r²SCAN run on BaCaIn2Sn2 [P-3m1] finished: electric field gradient (EFG) V_zz at barium nuclei = 3.30 ×10²¹ V/m², quadrupole asymmetry parameter for barium = 0.00, absolute value of the nuclear quadrupole coupling constant of barium = 18.8 MHz, Ba NQR frequency ν_NQR (highest line) = 9.41 MHz, electric field gradient (EFG) V_zz at calcium nuclei = 0.71 ×10²¹ V/m², quadrupole asymmetry parameter for calcium = 0.00
r²SCAN run on LaScPt2Sn2 [P-3m1] finished: electric field gradient (EFG) V_zz at lanthanum nuclei = -3.46 ×10²¹ V/m², quadrupole asymmetry parameter for lanthanum = 0.00, absolute value of the nuclear quadrupole coupling constant of lanthanum = 17.2 MHz, La NQR frequency ν_NQR (highest line) = 3.69 MHz, electric field gradient (EFG) V_zz at scandium nuclei = 2.15 ×10²¹ V/m², quadrupole asymmetry parameter for scandium = 0.00
r²SCAN run on Y4FeAl [C2/m] finished: electric field gradient (EFG) V_zz at iron nuclei = -3.24 ×10²¹ V/m², quadrupole asymmetry parameter for iron = 0.13, electric field gradient (EFG) V_zz at aluminum nuclei = -1.00 ×10²¹ V/m², quadrupole asymmetry parameter for aluminum = 0.02, absolute value of the nuclear quadrupole coupling constant of aluminum = 3.54 MHz, Al NQR frequency ν_NQR (highest line) = 1.06 MHz
r²SCAN run on Pd₄GeSi₃ [No. 6] finished: electric field gradient (EFG) V_zz at germanium nuclei = -5.94 ×10²¹ V/m², quadrupole asymmetry parameter for germanium = 0.18, absolute value of the nuclear quadrupole coupling constant of germanium = 28.2 MHz, Ge NQR frequency ν_NQR (highest line) = 4.68 MHz
r2SCAN+rVV10 run on La₄BiSeS₂ [No. 10] finished: electric field gradient (EFG) V_zz at bismuth nuclei = -2.09 ×10²¹ V/m², quadrupole asymmetry parameter for bismuth = 0.37, absolute value of the nuclear quadrupole coupling constant of bismuth = 21.3 MHz, Bi NQR frequency ν_NQR (highest line) = 3.51 MHz, electric field gradient (EFG) V_zz at selenium nuclei = -2.09 ×10²¹ V/m², quadrupole asymmetry parameter for selenium = 0.75
r2SCAN+rVV10 run on CaAl4Se7 [Pmn21] finished: electric field gradient (EFG) V_zz at calcium nuclei = -1.76 ×10²¹ V/m², quadrupole asymmetry parameter for calcium = 0.64, absolute value of the nuclear quadrupole coupling constant of calcium = 1.74 MHz, Ca NQR frequency ν_NQR (highest line) = 0.357 MHz
r²SCAN run on VWB2 [Amm2] finished: electric field gradient (EFG) V_zz at vanadium nuclei = -0.55 ×10²¹ V/m², quadrupole asymmetry parameter for vanadium = 0.57, absolute value of the nuclear quadrupole coupling constant of vanadium = 0.695 MHz, V NQR frequency ν_NQR (highest line) = 0.144 MHz, electric field gradient (EFG) V_zz at tungsten nuclei = -7.67 ×10²¹ V/m², quadrupole asymmetry parameter for tungsten = 0.81
r²SCAN run on Y₅Ge₂Bi [No. 140] finished: electric field gradient (EFG) V_zz at germanium nuclei = -2.85 ×10²¹ V/m², quadrupole asymmetry parameter for germanium = 0.57, absolute value of the nuclear quadrupole coupling constant of germanium = 13.5 MHz, Ge NQR frequency ν_NQR (highest line) = 2.19 MHz, electric field gradient (EFG) V_zz at bismuth nuclei = 2.20 ×10²¹ V/m², quadrupole asymmetry parameter for bismuth = 0.00
r²SCAN run on Pd₈In₂P [No. 123] finished: electric field gradient (EFG) V_zz at indium nuclei = -0.11 ×10²¹ V/m², quadrupole asymmetry parameter for indium = 0.00, absolute value of the nuclear quadrupole coupling constant of indium = 1.96 MHz, In NQR frequency ν_NQR (highest line) = 0.327 MHz, electric field gradient (EFG) V_zz at phosphorus nuclei = -0.06 ×10²¹ V/m², quadrupole asymmetry parameter for phosphorus = 0.00
r²SCAN run on Cu₃TaTeSe₂S [No. 8] finished: electric field gradient (EFG) V_zz at tantalum nuclei = 4.59 ×10²¹ V/m², quadrupole asymmetry parameter for tantalum = 0.71, absolute value of the nuclear quadrupole coupling constant of tantalum = 352 MHz, Ta NQR frequency ν_NQR (highest line) = 71.4 MHz, electric field gradient (EFG) V_zz at tellurium nuclei = -7.74 ×10²¹ V/m², quadrupole asymmetry parameter for tellurium = 0.24
r2SCAN+U run on Ni(O₂)F [No. 20] finished: electric field gradient (EFG) V_zz at nickel nuclei = 6.87 ×10²¹ V/m², quadrupole asymmetry parameter for nickel = 0.22, absolute value of the nuclear quadrupole coupling constant of nickel = 26.9 MHz, Ni NQR frequency ν_NQR (highest line) = 13.6 MHz, electric field gradient (EFG) V_zz at oxygen nuclei = 22.3 ×10²¹ V/m², quadrupole asymmetry parameter for oxygen = 0.45
r²SCAN run on Mo3MnB4 [Pmm2] finished: electric field gradient (EFG) V_zz at manganese nuclei = -1.43 ×10²¹ V/m², quadrupole asymmetry parameter for manganese = 0.16, absolute value of the nuclear quadrupole coupling constant of manganese = 11.4 MHz, Mn NQR frequency ν_NQR (highest line) = 3.41 MHz